{"compound": "monoclinic hafnium(IV) oxide", "space_group": "P21/c", "system": "Zr dopant on a Hf site next to a C dopant on an O site, defect charge +3, O site with CN = 3, C1 point symmetry", "method": "PBEsol at r2SCAN's lattice", "mean distance from C to 2 O neighbours (for the defect's C) [Å]": 1.394}
{"compound": "alpha-quartz SiO2", "space_group": "P3221", "system": "C on O's site next to C on Si's site, charge +1, C1 symmetry", "method": "HSE06 at r2SCAN's lattice", "mean distance from C to 2 O neighbours (for the defect's C with the shorter distance to its nearest O) [Å]": 1.273, "bond length C-O (the 3rd shortest at the defect) [Å]": 1.336}